Calculated properties

Compound  Symmetry  Case  Functional  Remark  Surface energy σ [J m-2]
MgIrGe  P4/nmm  (100) surface, 12.2 Å film  HSE12  doubtful: it includes the strain energy of another functional's geometry  1.43
In3PSb2  P-3m1  (11-20) surface, 6.0 Å film  HISS  doubtful: it includes the strain energy of another functional's geometry  0.58
SrRu2O6(10-11) slab  #193  4.1 Å thick film  MACE-MPA-0 (machine-learned potential)  doubtful  0.65
SrMg4Ga2  Cmmm  (100) surface, 4.5 Å film  r2SCAN+SOC  doubtful: it includes the strain energy of another functional's geometry  0.85
Ag8As(100) slab  #139  8.7 Å thick film  r2SCAN+SOC  doubtful: it includes the strain energy of another functional's geometry  0.97
V3Ru5(100) slab  #55  7.8 Å thick film  HSE06  doubtful: it includes the strain energy of another functional's geometry  3.39
Mg3IrCu(100) slab  #63  4.4 Å thick film  r²SCAN  -  1.08
TaAlB(100) slab  #63  8.2 Å thick film  PBEsol  -  3.12
La6PS5(010) slab  #12  18.6 Å thick film  r²SCAN  -  1.01
Cd2OTe  I-42d  (110) surface, 4.1 Å film  PBEsol  -  0.27
BaRhPdSb2(100) slab  #129  4.7 Å thick film  HISS  doubtful: it includes the strain energy of another functional's geometry  0.66
RbNaCdO2(001) slab  #15  9.6 Å thick film  r2SCAN+D3(BJ)-ATM  -  0.65
HfAu2Al(10-10) slab  #194  7.6 Å thick film  WC  doubtful: it includes the strain energy of another functional's geometry  1.89
Y4CS3(100) slab  #139  5.4 Å thick film  HSE06  doubtful: it includes the strain energy of another functional's geometry  0.67
Cs2UBr6  Fm-3m  (111) surface, 12.7 Å film  PET-OMat-S (machine-learned potential)  -  0.03
inverse Heusler Mn2FeGa(110) slab  #216  8.0 Å thick film  r²SCAN  doubtful: it includes the strain energy of another functional's geometry  1.82
YNb2O6(010) slab  #12  3.8 Å thick film  SevenNet-0 (machine-learned potential)  -  0.57
Zr4ZnInC2  P-6m2  (11-20) surface, 5.0 Å film  r²SCAN  -  1.97
CoPtPdNi  I-4m2  (100) surface, 7.5 Å film  SOGGA  doubtful: it includes the strain energy of another functional's geometry  2.48
Pt2Te  P63/mmc  (0001) surface, 13.0 Å film  r2SCAN+SOC  -  2.02
BaNiGa3(100) slab  #107  4.4 Å thick film  PBEsol  -  0.89
Zr2VMnGe2(001) slab  #115  14.1 Å thick film  PBEsol  -  2.01
Pd8Ag  I4/mmm  (110) surface, 11.7 Å film  EAM (force field)  -  1.69
Ba4AuAg2(010) slab  #12  12.0 Å thick film  HSE06  doubtful: it includes the strain energy of another functional's geometry  0.43
CrSnO4  I-4m2  (100) surface, 3.8 Å film  PBEsol  -  0.69
Sc4Ru2ZnGa(11-20) slab  #166  9.1 Å thick film  HSE06  doubtful: it includes the strain energy of another functional's geometry  1.57
MgLa2O4  Cmce  (110) surface, 12.5 Å film  PET-OMat-S (machine-learned potential)  -  1.10
Y2IrSi2(010) slab  #12  8.3 Å thick film  vdW-DF-cx  doubtful: it includes the strain energy of another functional's geometry  2.09
GeSi6C(11-20) slab  #160  3.7 Å thick film  MS-PBEl  doubtful: it includes the strain energy of another functional's geometry  0.93
MgLa2Y(100) slab  #12  13.1 Å thick film  PBEsol  -  0.90
ordered Rb2S0.5Se0.5(101) slab  #123  4.5 Å thick film  MS0  doubtful: it includes the strain energy of another functional's geometry  0.16
YTaN2  P63/mmc  (11-20) surface, 6.3 Å film  PBEsol  -  2.53